{"formula": "Sr2Ca2Bi2S", "sg": "I4/mmm, tetragonal", "case": "-3% uniaxial strain along [001]", "xc": "PET-MAD-S 1.6 (machine-learned potential)", "remark": "without LO-TO splitting", "ω_max(Γ) [1/cm]": 373}